First-principles data

| Compound | Symmetry | System | Method | Remark | Result |
|---|---|---|---|---|---|
| SiO2 (amorphous, surface OH: 4.1 nm⁻²) | - | band of the antisymmetric Si-Cl stretch of Cl bonded to Si (one mode per cell) at the reacting site before the step O-SiHCl2* + H2O → O-SiHCl(OH)* + HCl (earlier: SiHCl3 binds at O-H and loses Cl as HCl), 1.5 nm² cell | r²SCAN+rVV10 | not checked against measurements; one small patch, and a learned potential made the glass; less sure, as it couples to atoms that were held | I_IR per cell (E ⊥ surface) 34 km/mol |
| Co (bulk) | P63/mmc | etch reaction Co(s) + 2 PF3(g) → Co(PF3)2(g) | rev-vdW-DF2//r²SCAN+rVV10 | only r2SCAN+rVV10 has a lab check's verdict | total reaction energy per atom removed 2.12 eV |
| Nb | No. 229 | Al diffusing by the vacancy mechanism, on Nb's site, paired with a vacancy of Nb | optB86b-vdW on r²SCAN geometries | not checked against measurements | activation energy for migration in three dimensions 0.72 eV; highest saddle-point energy for solute jumps, relative to the most stable solute–vacancy pair 0.72 eV; binding energy of the solute–vacancy pair (positive values mean binding) 0.27 eV |
| amorphous phase of In-Ga-Zn-O with 10:1:1 cation stoichiometry | - | Ga atom (bonded to 4 O at 1.81 to 1.88 Å), defect-free, quenched sample 4 | HSE06 on r²SCAN geometries | such values missed their lab check; a learned potential made the glass | ⁷¹Ga QCC (C_Q) 15.0 MHz |
| TiC | No. 225 | randomly distributed substitutional O on C sites, 12.0 per 100 lattice sites, or 24% of the C sites | DFT-PBEsol | - | g(E_F), electronic density of states per atom at the Fermi level 0.32 states/(eV atom) |
| interstitial H in amorphous In-Ga-Zn oxide (In:Ga:Zn = 3:1:1) | - | mean over O sites bonded to 2 In + 2 Ga | DFT-r2SCAN | a learned potential made the glass; not checked against measurements | energy relative to the average O site, charge +1 0.32 eV |
| displacement of H2O from neutral [AlF3(H2O)3] by F⁻ in water to give the [AlF4(H2O)2]⁻ anion | - | - | ωB97M-V/SMD//B3LYP-D4 with 12 explicit outer waters | this method missed its lab check; the method's mean absolute error on like measurements is 1.8 log units | binding constant expressed as log10 K at 25 °C 3.3; standard Gibbs free energy change for the reaction at 25 °C -18.7 kJ mol⁻¹ |
| aqueous conversion of [Cd(CH2N5)(H2O)5]⁺ (distorted octahedral, singlet, ligand bound by 1 ring N) to [Cd(CH2N5)(H2O)4]⁺ (square pyramidal, singlet, ligand bound by 1 ring N) | - | balanced by liquid water; ligand, in any protonation state: 5-aminotetrazolate | PBE0-D3(BJ)/SMD//B3LYP-D4 with no outer waters | not checked against measurements | standard free energy change ΔG° at 25 °C 3.3 kJ mol⁻¹ |
| a-InGaZnO4 functionalized with OH at 6.9 groups/nm² | - | Cl atom (bonded to Al, and to Ga of the surface) of intact adsorbed AlCl3, coverage 0.86 per nm² | HSE06 ΔSCF on r²SCAN+rVV10 geometries | not checked against measurements; one small patch, and a learned potential made the glass; the surface is metastable, as it has a lower form; a bond of the surface opens | ΔBE(Cl 2p3/2) vs. Cl bonded to Al in AlCl3(g) -2.37 eV |
| bare (110) face of tungsten | - | reaction Hf(NEtMe)4 → C12H31HfN4* + H* (by C-H scission; Hf(NEtMe)4 = tetrakis(ethylmethylamido)hafnium) at a full inhibitor layer of ethanol (bound by EtOH → C2H5O* + ½ H2; 6.7 per nm²), 1.48 nm² cell | r²SCAN+rVV10 | an unconfirmed saddle; the inhibitors move aside, over an unknown barrier | d(C–H) of the reacting pair at the TS 1.51 Å; d(H–W) of the reacting pair at the TS 2.04 Å; d(C–W) of the reacting pair at the TS 2.64 Å |
| BHOC(CF3)(CHC(CF3)(O))(ads) → BOC(CF3)(CHC(CF3)(O))(ads) + H(ads) on Rh(111) | - | - | rev-vdW-DF2 | this method missed its lab check | forward activation barrier from the adsorbed reactant 0.04 eV |
| melt-quenched W2C interlayer about 10 Å thick between bcc W(110) electrodes | - | the lowest in energy of 3 small samples, listed from the bottom up, close-packed rows parallel | RPBE | the same calculation in r2SCAN missed its lab check; a learned potential made the glass; the film has reacted with the leads | rigid work of separation at the weakest rigid cut 5.09 J m⁻²; relaxed work of separation at the weakest rigid cut 4.04 J m⁻²; rigid work of separation between the lower W and the W2C 6.00 J m⁻²; W_sep (rigid), W2C to upper W 5.09 J m⁻² |
| N–Ir pair (neutral atoms, isolated) | - | lowest electronic state found, relative to the separate atoms | scalar-relativistic r²SCAN | not checked against measurements; lacks spin-orbit coupling, which matters here | pair potential V(r) at r = 0.8 Å 134.6 eV; pair potential V(r) at r = 0.9 Å 73.41 eV; pair potential V(r) at r = 1 Å 38.59 eV; pair potential V(r) at r = 1.1 Å 18.32 eV; pair potential V(r) at r = 1.2 Å 6.492 eV; pair potential V(r) at r = 1.3 Å -0.221 eV |
| gaseous W(CO)(NO) | - | name: carbonyl(nitrosyl)tungsten | ωB97M-V without VV10//ωB97X-D3(BJ) | not checked against measurements | orientationally averaged static electronic polarizability 14.2 Å^3 |
| bixbyite In2O3 | Ia-3 | interstitial O, charge 0, atom: O with 1 O at 1.50 Å and 3 In at 2.13 to 2.23 Å, bonded to the defect's own O | PBEsol ΔSCF on r²SCAN geometries | such values missed their lab check | change in oxygen 1s binding energy from its perfect-crystal value 2.01 eV |
| elementary step CH3CH2C(O)CHCCHCH* + * → CH3CH2C(O)CHCCHC* + H* on Ir(211) | - | - | harmonic transition-state theory on r²SCAN+rVV10//rev-vdW-DF2 | the same calculation in rev-vdW-DF2 missed its lab check on barriers | 200 °C forward rate constant, log10(k/s⁻¹) 6.3; 300 °C forward rate constant, log10(k/s⁻¹) 7.5; 400 °C forward rate constant, log10(k/s⁻¹) 8.4; lg(k_rev/s⁻¹) at 300 °C, site-normalised, unit coverages 3.1 |